{"compound": "NdPtIn", "space_group": "P-62m", "method": "HSEsol", "theoretical band gap [eV]": 0.00}
{"compound": "Ga4Al4P7As", "space_group": "P1", "system": "neutral H interstitial, 32-atom cell, from the pure elements", "method": "GGA-PBEsol", "formation energy [eV]": 1.71}
{"compound": "La3Te4", "space_group": "I-43d", "system": "neutral argon at an interstitial site, 28-atom simulation cell, Te-rich chemical potentials", "method": "r²SCAN", "formation energy [eV]": 4.10}
{"compound": "Cs2CaSe2", "space_group": "Ibam", "method": "r2SCAN+SOC", "hole mass (harmonic mean over directions) [m_e]": 1.226}
{"compound": "MgPtPdAl", "space_group": "F-43m", "system": "(110) surface, 8.7 Å film", "method": "r2SCAN+SOC", "remark": "doubtful: it includes the strain energy of another functional's geometry", "surface energy [J/m2]": 1.25}
{"compound": "SbSnTe3", "space_group": "P21/m", "system": "two-dimensional crystal, 1 ML", "method": "rVV10", "work function [eV]": 5.09}
{"compound": "CuRhZn6", "space_group": "Pmm2", "method": "r2SCAN+SOC", "density of states within about 0.4 eV of the Fermi level [states/eV per atom]": 0.283}
{"compound": "sudovikovite (PtSe2)", "system": "substitutional tellurium impurity at the platinum site, 1/9 substitution", "method": "r2SCAN+D3(BJ)", "lattice constant a [Å]": 3.738, "lattice constant c [Å]": 5.394, "mean distance from the doped site to its 6 nearest neighbours [Å]": 2.753, "change in volume per atom [%]": 3.563}
{"compound": "Pb6S2SeTe3", "space_group": "C2", "system": "neutral tellurium self-interstitial, 36-atom supercell", "method": "RS-DDH", "theoretical widest gap near the Fermi level [eV]": 0.826, "theoretical gap between filled and empty levels [eV]": 0.826}
{"compound": "Ag3Mg", "space_group": "P63/mmc", "system": "(0001)-oriented surface, 4.7-Å-thick slab", "method": "AM05", "remark": "doubtful", "work function [eV]": 4.01}
{"compound": "Al16Pt7Ti6", "space_group": "Fm-3m", "method": "LDA", "density of states within about 0.4 eV of the Fermi level [states/eV per atom]": 0.343}
{"compound": "CaH6IrNa", "space_group": "F-43m", "system": "neutral hydrogen self-interstitial, 72-atom supercell", "method": "r2SCAN+D3(BJ)", "remark": "doubtful", "net spin moment of the cell [μB]": 0.000, "largest spin moment on one atom [μB]": 0.000}
{"compound": "Co2FeNi2", "space_group": "R3m", "system": "(11-20)-oriented surface, 3.7-Å-thick slab", "method": "r²SCAN", "mean distance to the nearest neighbour [Å]": 2.330, "distance between the film's outermost nuclei [Å]": 2.397, "shortest distance between two atoms [Å]": 2.221}
{"compound": "C5Hf4Nb", "space_group": "I4/m", "method": "GGA-PBEsol", "elastic constant C33 [GPa]": 572.0, "elastic constant C44 [GPa]": 184.5, "Poisson's ratio (Hill average)": 0.195, "longitudinal speed of sound in a polycrystal [km/s]": 6.662, "transverse speed of sound in a polycrystal [km/s]": 4.103, "elastic Debye temperature [K]": 589.6}
{"compound": "AgPt2", "space_group": "P3", "system": "neutral vacancy on the silver sublattice (next to 5 Ag and 7 Pt), 36-atom supercell", "method": "MGGAC", "density of states within about 0.4 eV of the Fermi level [states/eV per atom]": 0.737}
{"compound": "Al3InSe4", "space_group": "Cm", "method": "rev-vdW-DF2", "hole mass (harmonic mean over directions) [m_e]": 0.335, "energy of mixing from InSe and AlSe in the P63/mmc structure [meV/atom]": 4.520}